First-principles data

r²SCAN+rVV10 gives W substituting for V in MnBiVO5 in P-1 (1 in 4) a net μ_spin per cell of 1 Bohr magnetons and a largest local spin magnetic moment μ_spin of 4.258 Bohr magnetons. PBEsol gives Li substituting for Zn in MgZnO2 in I-42d (under +0.75% of biaxial strain in the (001) plane, 25% Li) a net μ_spin per cell of 0.953 Bohr magnetons and a largest local spin magnetic moment μ_spin of 0.134 Bohr magnetons. HISS gives an O dopant on a N site (site 2 of 3) in Hf₅TiC₃N₃ in P3m1, trigonal (1/9 substitution) an electronic density of states near the Fermi level (within about 0.4 eV) of 0.195 states/eV per atom. PBEsol predicts that BaMgPdAl in R3m, rhombohedral has a frequency of the lowest Γ-point optical mode (negative values denote imaginary frequencies) of 60.96 cm-1. PBEsol+SOC predicts that a Cu dopant on a Rh site in SmRh₂ in Fd3̄m, cubic (25% Cu-doped) has an electronic density of states near the Fermi level (within about 0.4 eV) of 2.689 states/eV per atom, a net μ_spin per cell of 10.65 Bohr magnetons, a largest local spin magnetic moment μ_spin of 5.342 Bohr magnetons and a largest magnitude of the atomic orbital moment μL of 2.004 Bohr magnetons. RS-DDH predicts that a Te dopant on a S site (site 1 of 4) in K₄PdP₂S₈ in P1̄, triclinic (6.25% Te-doped) has a calculated maximum bandgap in the neighbourhood of the Fermi energy of 3.324 eV and a calculated highest occupied to lowest unoccupied eigenvalue gap of 3.324 eV. HSE06 predicts that a neutral N vacancy (site 2 of 2) in Zr₄N₃ in C2/m, monoclinic (zirconium-rich, 42 atoms/cell) (remark: doubtful: it includes the strain energy of another functional's geometry) has a formation energy of 0.0 eV. mBEEF gives a film, in (010) orientation, of Fe₂CoPt₃ (~11 Å slab cut parallel to {110} of the tetragonal parent structure, with Ru occupying the outermost Fe sites) a net magnetic moment μ of 1.4 Bohr magnetons per atom. HSE06 gives a Sc dopant on a Hf site in Hf₄Co₇Ge₆ in Im3̄m, cubic (1/8 substitution) an energy of substitution of -0.7 eV. r2SCAN gives a Nb dopant on a Sc site in Sc₂ZnAl₃ in R3̄m, rhombohedral (1/8 substitution) an electronic density of states near the Fermi level (within about 0.4 eV) of 0.591 states/eV per atom. LDA gives CdHg₄Se₃S₂ in P1, triclinic (remark: doubtful: it includes the strain energy of another functional's geometry) an excess enthalpy over a mechanical mixture of I4̄ CdHg₄Se₅ and I4̄ CdHg₄S₅ of 3.228 meV per atom. OFR2 gives Al₅P₃Sb₂ in Imm2, orthorhombic an average electron effective mass of 0.35 m_e.